First-principles data

Calculations on rhombohedral MoS2 with r2SCAN + SOC (remark: The undoped crystal's own electrons and holes change the coefficient by 10 μV/K or more up to 10¹⁸ per cm³ at 900 K, and the second set's often at heavier doping and lower temperature too. Those values hang on the gap, and on giving electrons and holes the same relaxation time. r2SCAN usually makes a gap too narrow. HSE06 gives these bands a gap of 1.41 eV) yield a ni(600 K) of 8.1e+15 cm⁻³ and a ni(900 K) of 4.1e+17 cm⁻³.